Simulation summary

compound	system	functional	remark	transition-state energy relative to the separated reactants [eV]	activation energy Ea referenced to the adsorbed state [eV]	shift of the transition-state energy by the inhibitor, inhibited less uninhibited surface, each at its best site [eV]
amorphous Al2O3 surface bearing 7.2 OH groups per nm²	reaction MoCl5 → MoCl4* + Cl* at a full inhibitor layer of butylphosphonic acid (bound by BuPO3H2 + OH* → PC4H10O3* + H2O; 5.4 per nm²), less one molecule per cell,, 1.11 nm² supercell	optB88-vdW//r2SCAN+rVV10	not checked against measurements; an unconfirmed saddle; one patch of a glass that a learned potential made; the reference layer relaxed to a lower form; the slab has a lower form	0.55	2.06	2.13